Computed values

ZnNiO₂ (space group P4/mmm, no. 123)
functional: r²SCAN+U+rVV10
ρ_calc: 6.94 g/cm3
energy relative to competing phases: 41 meV/atom

Ca₂BeN₂ (space group C2/m, no. 12)
functional: r²SCAN+rVV10
ρ_calc: 2.73 g/cm3
energy relative to competing phases: 40 meV/atom
atomization energy per atom: 4.73 eV atom⁻¹

cubic HfO2 (space group Fm-3m)
functional: r²SCAN
ρ_calc: 10.86 g/cm3
energy relative to competing phases: 78 meV/atom
atomization energy per atom: 7.77 eV atom⁻¹
lab value: density 10.3 g/cm³ (fluorite, high-temperature phase); HfO2 (monoclinic, P21/c): cohesive energy 7.6959 eV per atom (0 K)

Cs6InAs3 (space group P21/m)
functional: PBE
ρ_calc: 4.42 g/cm3
atomization energy per atom: 1.94 eV atom⁻¹